{"formula": "MgAl2Se3S", "sg": "Cm", "xc": "hybrid DFT (HSE06)", "G_Hill [GPa]": 20.77, "modulus of elasticity (Hill average) [GPa]": 53.33, "enthalpy of mixing ΔH_mix from the I-42m end members MgAl2Se4 and MgAl2S4 [meV/atom]": 4.063, "Poisson's ratio νH in the Hill approximation": 0.283, "isotropic aggregate VP [km/s]": 4.515, "transverse sound velocity vt of the polycrystalline aggregate [km/s]": 2.481}